DFT results

| Compound | System | Theory | Remark | Isotropic part of the ¹¹⁵In hyperfine tensor [MHz] | ¹¹⁵In hyperfine coupling tensor principal component (smallest in magnitude) [MHz] | A_mid(¹¹⁵In) (hyperfine principal value of intermediate magnitude) [MHz] | A_max(¹¹⁵In) (hyperfine principal value of largest magnitude) [MHz] |
|---|---|---|---|---|---|---|---|
| amorphous In-Ga-Zn-O (In:Ga:Zn = 1:4:1) | In atom (neighbours O at 2.08, 2.10, 2.13, 2.15 and 2.26 Å; nearest metal Ga at 3.10 Å; 6.3 Å from the defect) at an O vacancy holding one H (charge 0; as H on metal; the missing O was bonded to 3 Ga; nearest metals Ga at 1.8 Å, Ga at 2.0 Å, Ga at 2.3 Å, In at 2.9 Å and Zn at 3.1 Å) | HSE06 on r²SCAN geometries | not checked against measurements; a learned potential made the glass; the structure isn't a minimum in HSE06; this method's Ga and In couplings were 30 to 70% too small in two measured radicals; the isotropic part lacks core polarization; this form is never the stable one in HSE06 | 46.6 | 45.1 | 45.3 | 49.4 |